Relaxed structures from a DFT study of AlI3 adsorbed on Al/Rh-terminated RhAl(110) precovered with 15.8 Rh per nm²

They can include metastable forms and reference structures, such as a clean host or a free molecule. Learned potentials proposed many of the starting structures, and made any amorphous part.

A slab (Al33I3Rh48), relaxed in rev-vdW-DF2 with the first 32 atoms held:
84
Lattice="10.3569 0 0 -3.4523 9.7646 0 0 0 25" pbc="T T F"
Rh 0.863 1.221 6
Al 3.452 1.221 6
Rh 6.042 1.221 6
Al 8.631 1.221 6
Al 0 3.662 6
Rh 2.589 3.662 6
Al 5.178 3.662 6
Rh 7.768 3.662 6
Rh -0.863 6.103 6
Al 1.726 6.103 6
Rh 4.315 6.103 6
Al 6.905 6.103 6
Al -1.726 8.544 6
Rh 0.863 8.544 6
Al 3.452 8.544 6
Rh 6.042 8.544 6
Al 0 0 8.114
Rh 2.589 0 8.114
Al 5.178 0 8.114
Rh 7.768 0 8.114
Rh -0.863 2.441 8.114
Al 1.726 2.441 8.114
Rh 4.315 2.441 8.114
Al 6.905 2.441 8.114
Al -1.726 4.882 8.114
Rh 0.863 4.882 8.114
Al 3.452 4.882 8.114
Rh 6.042 4.882 8.114
Rh -2.589 7.324 8.114
Al 0 7.324 8.114
Rh 2.589 7.324 8.114
Al 5.179 7.324 8.114
Rh 0.872 1.22 10.205
Al 3.473 1.228 10.219
Rh 6.05 1.212 10.218
Al 8.65 1.223 10.219
Al -0.019 3.643 10.207
Al 5.16 3.634 10.203
Rh 2.568 3.669 10.192
Rh 7.747 3.658 10.206
Rh -0.877 6.105 10.188
Al 1.739 6.126 10.236
Rh 4.311 6.106 10.192
Rh 0.889 8.547 10.226
Rh 6.065 8.538 10.227
Al 6.917 6.115 10.258
Al -1.707 8.537 10.256
Al 3.465 8.536 10.25
Rh 2.629 0.047 12.236
Rh 7.794 0.028 12.241
Rh 0.761 4.907 12.216
Rh 5.918 4.867 12.23
Rh -0.851 2.418 12.278
Rh 4.286 2.443 12.277
Al 6.884 2.423 12.443
Al 1.727 2.509 12.429
Al 3.323 4.837 12.367
Al 8.501 4.803 12.364
Rh -2.521 7.332 12.367
Al 0.121 7.341 12.387
Rh 2.661 7.337 12.361
Al 5.292 7.306 12.418
Al -3.386 9.704 12.462
Al 1.762 9.746 12.597
Rh 4.403 5.783 14.319
Rh -0.801 5.86 14.27
Rh 1.419 1.03 14.428
Rh 8.201 3.339 14.434
Rh 9.257 0.823 14.463
Rh 6.717 0.94 14.5
Rh 3.028 3.392 14.499
Rh 5.631 3.424 14.465
Rh 0.407 3.516 14.538
Rh 6.984 5.679 14.489
Rh 1.799 5.759 14.48
Rh -0.704 8.422 14.457
Rh 4.504 8.367 14.456
Rh 4.143 1.028 14.677
Rh 1.893 8.292 14.781
Rh 7.085 8.275 14.85
Al 2.503 0.174 16.396
I 1.637 2.909 16.874
I 5.21 0.032 17.028
I -2.868 8.539 17.539

A slab (Al33I3Rh48), relaxed in rev-vdW-DF2 with the first 32 atoms held:
84
Lattice="10.3569 0 0 -3.4523 9.7646 0 0 0 25" pbc="T T F"
Rh 0.863 1.221 6
Al 3.452 1.221 6
Rh 6.042 1.221 6
Al 8.631 1.221 6
Al 0 3.662 6
Rh 2.589 3.662 6
Al 5.178 3.662 6
Rh 7.768 3.662 6
Rh -0.863 6.103 6
Al 1.726 6.103 6
Rh 4.315 6.103 6
Al 6.905 6.103 6
Al -1.726 8.544 6
Rh 0.863 8.544 6
Al 3.452 8.544 6
Rh 6.042 8.544 6
Al 0 0 8.114
Rh 2.589 0 8.114
Al 5.178 0 8.114
Rh 7.768 0 8.114
Rh -0.863 2.441 8.114
Al 1.726 2.441 8.114
Rh 4.315 2.441 8.114
Al 6.905 2.441 8.114
Al -1.726 4.882 8.114
Rh 0.863 4.882 8.114
Al 3.452 4.882 8.114
Rh 6.042 4.882 8.114
Rh -2.589 7.324 8.114
Al 0 7.324 8.114
Rh 2.589 7.324 8.114
Al 5.179 7.324 8.114
Rh 0.873 1.211 10.202
Al 3.474 1.224 10.211
Rh 6.051 1.215 10.213
Al 8.643 1.206 10.215
Al -0.023 3.631 10.163
Rh 2.577 3.662 10.188
Al 5.166 3.669 10.213
Rh 7.734 3.662 10.191
Rh -0.871 6.11 10.178
Rh 4.316 6.109 10.198
Rh 0.895 8.535 10.238
Rh 6.071 8.531 10.249
Al 1.743 6.123 10.257
Al 6.904 6.123 10.276
Al -1.702 8.524 10.261
Al 3.488 8.531 10.262
Rh 2.643 0.035 12.243
Rh 9.457 2.451 12.241
Rh 0.706 4.862 12.169
Rh 7.834 0.027 12.273
Rh 4.292 2.481 12.259
Al 8.464 4.82 12.327
Rh 5.915 4.924 12.29
Rh 2.721 7.327 12.345
Al 5.27 0.016 12.421
Al 1.702 2.455 12.397
Al 6.864 2.466 12.414
Al 3.301 4.859 12.371
Rh -2.483 7.305 12.354
Al -3.362 9.763 12.43
Al 0.165 7.36 12.52
Al 5.348 7.382 12.68
Rh -0.806 5.78 14.245
Rh 4.059 0.949 14.429
Rh 9.24 0.915 14.449
Rh 1.463 0.986 14.445
Rh 0.384 3.381 14.405
Rh 2.98 3.385 14.406
Rh 8.14 3.358 14.397
Rh 4.345 5.794 14.431
Rh 6.644 1.006 14.452
Rh 5.561 3.402 14.5
Rh 1.708 5.657 14.473
Rh 1.813 8.44 14.63
Rh -0.715 8.492 14.583
Rh 6.954 5.679 14.731
Rh 4.408 8.486 14.745
Rh 7.049 8.45 14.709
Al 5.705 7.067 16.333
I 2.758 6.801 16.518
I -1.585 6.867 16.493
I 5.74 7.121 18.872

A slab (Al33I3Rh48), relaxed in rev-vdW-DF2 with the first 32 atoms held:
84
Lattice="10.3569 0 0 -3.4523 9.7646 0 0 0 25" pbc="T T F"
Rh 0.863 1.221 6
Al 3.452 1.221 6
Rh 6.042 1.221 6
Al 8.631 1.221 6
Al 0 3.662 6
Rh 2.589 3.662 6
Al 5.178 3.662 6
Rh 7.768 3.662 6
Rh -0.863 6.103 6
Al 1.726 6.103 6
Rh 4.315 6.103 6
Al 6.905 6.103 6
Al -1.726 8.544 6
Rh 0.863 8.544 6
Al 3.452 8.544 6
Rh 6.042 8.544 6
Al 0 0 8.114
Rh 2.589 0 8.114
Al 5.178 0 8.114
Rh 7.768 0 8.114
Rh -0.863 2.441 8.114
Al 1.726 2.441 8.114
Rh 4.315 2.441 8.114
Al 6.905 2.441 8.114
Al -1.726 4.882 8.114
Rh 0.863 4.882 8.114
Al 3.452 4.882 8.114
Rh 6.042 4.882 8.114
Rh -2.589 7.324 8.114
Al 0 7.324 8.114
Rh 2.589 7.324 8.114
Al 5.179 7.324 8.114
Rh 0.87 1.217 10.218
Al 3.456 1.22 10.225
Rh 6.043 1.223 10.217
Al 8.652 1.224 10.217
Al -0.02 3.639 10.176
Al 5.149 3.645 10.183
Rh 2.557 3.668 10.197
Rh 7.739 3.664 10.197
Rh -0.863 6.111 10.19
Rh 4.312 6.108 10.188
Rh 0.891 8.535 10.242
Al 3.484 8.534 10.223
Rh 6.077 8.538 10.23
Al 1.739 6.12 10.276
Al 6.923 6.123 10.264
Al -1.699 8.537 10.252
Rh 7.821 0.009 12.232
Rh 0.695 4.837 12.217
Rh 5.887 4.858 12.215
Rh 2.612 0.028 12.271
Rh -0.863 2.455 12.255
Rh 4.243 2.498 12.256
Al 6.885 2.438 12.42
Al 3.278 4.845 12.382
Al 8.474 4.838 12.356
Rh -2.45 7.348 12.371
Rh 2.744 7.374 12.356
Al 1.816 9.731 12.403
Al 1.718 2.427 12.535
Al 0.192 7.341 12.52
Al 5.361 7.315 12.453
Al -3.39 9.734 12.507
Rh -0.799 5.811 14.31
Rh 4.397 5.81 14.312
Rh 4.171 0.947 14.401
Rh 6.689 0.956 14.432
Rh 8.195 3.398 14.414
Rh 1.801 5.737 14.431
Rh 6.966 5.725 14.45
Rh 9.241 0.968 14.492
Rh 5.636 3.432 14.451
Rh 0.428 3.466 14.472
Rh 4.494 8.421 14.461
Rh 1.504 0.93 14.636
Rh 3.052 3.413 14.62
Rh -0.685 8.407 14.581
Rh 1.926 8.34 14.719
Rh 7.045 8.297 14.726
Al 3.055 1.44 16.412
I -0.045 0.302 16.831
I 0.521 8.583 17.078
I 2.891 3.776 17.488

A slab (Al33I3Rh48), relaxed in rev-vdW-DF2 with the first 32 atoms held:
84
Lattice="10.3569 0 0 -3.4523 9.7646 0 0 0 25" pbc="T T F"
Rh 0.863 1.221 6
Al 3.452 1.221 6
Rh 6.042 1.221 6
Al 8.631 1.221 6
Al 0 3.662 6
Rh 2.589 3.662 6
Al 5.178 3.662 6
Rh 7.768 3.662 6
Rh -0.863 6.103 6
Al 1.726 6.103 6
Rh 4.315 6.103 6
Al 6.905 6.103 6
Al -1.726 8.544 6
Rh 0.863 8.544 6
Al 3.452 8.544 6
Rh 6.042 8.544 6
Al 0 0 8.114
Rh 2.589 0 8.114
Al 5.178 0 8.114
Rh 7.768 0 8.114
Rh -0.863 2.441 8.114
Al 1.726 2.441 8.114
Rh 4.315 2.441 8.114
Al 6.905 2.441 8.114
Al -1.726 4.882 8.114
Rh 0.863 4.882 8.114
Al 3.452 4.882 8.114
Rh 6.042 4.882 8.114
Rh -2.589 7.324 8.114
Al 0 7.324 8.114
Rh 2.589 7.324 8.114
Al 5.179 7.324 8.114
Rh 0.878 1.213 10.197
Al 3.473 1.219 10.203
Rh 6.046 1.215 10.212
Al 8.645 1.217 10.202
Al -0.017 3.644 10.177
Rh 2.57 3.666 10.185
Al 5.169 3.664 10.218
Rh 7.738 3.665 10.192
Rh -0.867 6.108 10.188
Rh 4.314 6.109 10.213
Al -1.71 8.526 10.243
Rh 0.895 8.535 10.24
Rh 6.064 8.532 10.237
Al 1.744 6.123 10.26
Al 6.906 6.115 10.276
Al 3.476 8.53 10.27
Rh 2.618 0.027 12.227
Rh 7.826 0.047 12.243
Rh 9.46 2.458 12.224
Rh 0.748 4.876 12.212
Rh 4.285 2.467 12.25
Al 8.5 4.824 12.336
Rh 5.938 4.888 12.299
Al 0.072 0 12.432
Al 1.686 2.445 12.394
Al 6.864 2.458 12.439
Al 3.325 4.844 12.359
Rh -2.506 7.319 12.358
Rh 2.697 7.316 12.385
Al 0.141 7.325 12.45
Al 1.813 9.751 12.46
Al 5.322 7.346 12.569
Rh -0.847 5.839 14.271
Rh 9.284 0.925 14.447
Rh 1.516 1.013 14.443
Rh 4.11 0.953 14.443
Rh 8.177 3.345 14.407
Rh 0.373 3.424 14.432
Rh 2.933 3.398 14.392
Rh 4.322 5.789 14.405
Rh 6.688 0.968 14.469
Rh 5.474 3.309 14.544
Rh -0.661 8.469 14.466
Rh 1.681 5.693 14.552
Rh 4.442 8.491 14.588
Rh 6.976 5.751 14.669
Rh 1.835 8.405 14.748
Rh 7.16 8.45 14.674
Al 5.717 7.16 16.157
I 2.891 6.778 16.637
I 6.858 4.035 16.668
I 7.084 8.886 17.542

A slab (Al33I3Rh48), relaxed in rev-vdW-DF2 with the first 32 atoms held:
84
Lattice="10.3569 0 0 -3.4523 9.7646 0 0 0 25" pbc="T T F"
Rh 0.863 1.221 6
Al 3.452 1.221 6
Rh 6.042 1.221 6
Al 8.631 1.221 6
Al 0 3.662 6
Rh 2.589 3.662 6
Al 5.178 3.662 6
Rh 7.768 3.662 6
Rh -0.863 6.103 6
Al 1.726 6.103 6
Rh 4.315 6.103 6
Al 6.905 6.103 6
Al -1.726 8.544 6
Rh 0.863 8.544 6
Al 3.452 8.544 6
Rh 6.042 8.544 6
Al 0 0 8.114
Rh 2.589 0 8.114
Al 5.178 0 8.114
Rh 7.768 0 8.114
Rh -0.863 2.441 8.114
Al 1.726 2.441 8.114
Rh 4.315 2.441 8.114
Al 6.905 2.441 8.114
Al -1.726 4.882 8.114
Rh 0.863 4.882 8.114
Al 3.452 4.882 8.114
Rh 6.042 4.882 8.114
Rh -2.589 7.324 8.114
Al 0 7.324 8.114
Rh 2.589 7.324 8.114
Al 5.179 7.324 8.114
Rh 0.868 1.217 10.216
Al 3.463 1.218 10.216
Rh 6.042 1.214 10.201
Al 8.647 1.216 10.191
Al 5.156 3.642 10.163
Al -0.006 3.657 10.215
Rh 2.556 3.666 10.189
Rh 7.757 3.661 10.178
Rh -0.854 6.104 10.204
Rh 4.302 6.123 10.2
Al -1.702 8.536 10.231
Rh 0.894 8.538 10.246
Rh 6.069 8.534 10.24
Al 1.741 6.125 10.288
Al 6.92 6.125 10.26
Al 3.464 8.528 10.277
Rh 7.804 0.06 12.229
Rh 4.278 2.48 12.222
Rh 5.9 4.845 12.177
Rh 2.622 0.013 12.251
Rh 9.451 2.458 12.251
Al 3.3 4.84 12.346
Al 8.503 4.848 12.331
Rh 0.776 4.865 12.291
Rh -2.46 7.363 12.344
Al 6.859 2.443 12.408
Al 5.261 0.018 12.51
Al 1.689 2.424 12.457
Al 0.158 7.323 12.473
Rh 2.68 7.333 12.455
Al 5.328 7.334 12.508
Al -3.4 9.736 12.484
Rh 4.36 5.775 14.309
Rh -0.861 5.856 14.305
Rh 2.975 3.397 14.422
Rh 8.118 3.423 14.382
Rh 5.571 3.485 14.438
Rh 6.931 5.74 14.416
Rh 1.464 0.91 14.483
Rh 3.994 0.993 14.472
Rh 6.694 1.012 14.492
Rh 9.286 0.989 14.453
Rh 0.277 3.313 14.517
Rh -0.706 8.429 14.489
Rh 4.513 8.504 14.545
Rh 1.695 5.799 14.71
Rh 7.068 8.307 14.724
Rh 1.811 8.471 14.821
Al 3.301 7.043 16.099
I 1.549 4.058 16.666
I 5.229 0.708 16.766
I 5.53 8.331 17.115

A slab (Al33I3Rh48), relaxed in rev-vdW-DF2 with the first 32 atoms held:
84
Lattice="10.3569 0 0 -3.4523 9.7646 0 0 0 25" pbc="T T F"
Rh 0.863 1.221 6
Al 3.452 1.221 6
Rh 6.042 1.221 6
Al 8.631 1.221 6
Al 0 3.662 6
Rh 2.589 3.662 6
Al 5.178 3.662 6
Rh 7.768 3.662 6
Rh -0.863 6.103 6
Al 1.726 6.103 6
Rh 4.315 6.103 6
Al 6.905 6.103 6
Al -1.726 8.544 6
Rh 0.863 8.544 6
Al 3.452 8.544 6
Rh 6.042 8.544 6
Al 0 0 8.114
Rh 2.589 0 8.114
Al 5.178 0 8.114
Rh 7.768 0 8.114
Rh -0.863 2.441 8.114
Al 1.726 2.441 8.114
Rh 4.315 2.441 8.114
Al 6.905 2.441 8.114
Al -1.726 4.882 8.114
Rh 0.863 4.882 8.114
Al 3.452 4.882 8.114
Rh 6.042 4.882 8.114
Rh -2.589 7.324 8.114
Al 0 7.324 8.114
Rh 2.589 7.324 8.114
Al 5.179 7.324 8.114
Rh 0.864 1.225 10.207
Rh 6.04 1.227 10.182
Rh 2.611 3.647 10.242
Al 5.198 3.642 10.244
Rh 7.798 3.654 10.241
Rh -0.856 6.095 10.219
Al 1.732 6.089 10.216
Rh 4.331 6.098 10.193
Al 6.922 6.099 10.206
Rh 0.833 8.544 10.19
Al 3.433 8.528 10.174
Al -1.735 8.55 10.216
Rh 6.021 8.551 10.186
Al 3.449 1.228 10.272
Al 8.648 1.242 10.257
Al 0.031 3.65 10.267
Rh 7.645 0.003 12.208
Rh 6.062 4.902 12.24
Rh 2.546 7.351 12.221
Rh 7.733 7.36 12.241
Rh 2.483 0.013 12.297
Rh 4.402 2.398 12.341
Rh 0.925 4.897 12.285
Al 1.59 9.7 12.339
Rh -0.747 2.437 12.354
Al -1.641 4.889 12.437
Al 3.517 4.916 12.369
Al 5.138 7.341 12.387
Al 6.785 9.748 12.371
Al 7.056 2.468 12.488
Al -0.042 7.339 12.453
Al 1.869 2.484 12.656
Rh 6.048 0.972 14.272
Rh 0.885 0.913 14.426
Rh 2.365 5.816 14.434
Rh 4.942 5.908 14.436
Rh 7.546 5.857 14.429
Rh 1.261 8.242 14.415
Rh 3.82 8.319 14.426
Rh 6.381 8.303 14.383
Rh 8.575 0.824 14.54
Rh 6.21 3.612 14.519
Rh -0.235 5.84 14.487
Rh -1.441 8.19 14.537
Rh 3.686 3.631 14.579
Rh 3.514 0.921 14.68
Rh 8.713 3.548 14.658
Rh 1.018 3.594 14.777
Al 2.561 2.451 16.341
I -0.525 1.977 16.512
I -0.055 8.932 16.635
I 2.794 2.668 18.831

A slab (Al32Rh48), relaxed in rev-vdW-DF2 with the first 32 atoms held:
80
Lattice="10.3569 0 0 -3.4523 9.7646 0 0 0 25" pbc="T T F"
Rh 0.863 1.221 6
Al 3.452 1.221 6
Rh 6.042 1.221 6
Al 8.631 1.221 6
Al 0 3.662 6
Rh 2.589 3.662 6
Al 5.178 3.662 6
Rh 7.768 3.662 6
Rh -0.863 6.103 6
Al 1.726 6.103 6
Rh 4.315 6.103 6
Al 6.905 6.103 6
Al -1.726 8.544 6
Rh 0.863 8.544 6
Al 3.452 8.544 6
Rh 6.042 8.544 6
Al 0 0 8.114
Rh 2.589 0 8.114
Al 5.178 0 8.114
Rh 7.768 0 8.114
Rh -0.863 2.441 8.114
Al 1.726 2.441 8.114
Rh 4.315 2.441 8.114
Al 6.905 2.441 8.114
Al -1.726 4.882 8.114
Rh 0.863 4.882 8.114
Al 3.452 4.882 8.114
Rh 6.042 4.882 8.114
Rh -2.589 7.324 8.114
Al 0 7.324 8.114
Rh 2.589 7.324 8.114
Al 5.179 7.324 8.114
Rh 0.859 1.226 10.187
Rh 6.037 1.226 10.187
Al 0.03 3.655 10.243
Rh 2.62 3.656 10.239
Al 5.209 3.655 10.242
Rh 7.798 3.656 10.239
Rh -0.852 6.097 10.217
Al 1.74 6.098 10.225
Rh 4.327 6.097 10.217
Al 6.918 6.097 10.225
Al -1.747 8.526 10.191
Rh 0.838 8.545 10.195
Al 3.432 8.526 10.191
Rh 6.017 8.545 10.195
Al 3.462 1.236 10.259
Al 8.641 1.236 10.259
Rh -1.001 9.757 12.222
Rh 4.177 9.757 12.221
Rh -0.73 2.448 12.337
Rh 4.449 2.448 12.337
Rh 0.903 4.893 12.269
Rh 6.081 4.893 12.269
Rh 2.556 7.341 12.254
Rh 7.734 7.341 12.254
Al -0.025 7.325 12.441
Al 5.154 7.325 12.44
Al 1.58 9.721 12.359
Al 6.759 9.72 12.359
Al 1.892 2.458 12.494
Al 7.071 2.459 12.495
Al -1.654 4.884 12.457
Al 3.524 4.884 12.457
Rh 0.92 0.95 14.309
Rh 6.098 0.95 14.309
Rh 1.276 8.289 14.428
Rh 6.454 8.289 14.428
Rh 3.504 0.86 14.469
Rh 8.683 0.86 14.468
Rh -0.205 5.848 14.482
Rh 2.4 5.846 14.476
Rh 4.973 5.849 14.482
Rh 7.579 5.845 14.476
Rh -1.308 8.301 14.465
Rh 3.87 8.302 14.464
Rh 3.632 3.492 14.608
Rh 8.81 3.492 14.608
Rh 1.073 3.57 14.557
Rh 6.252 3.57 14.558
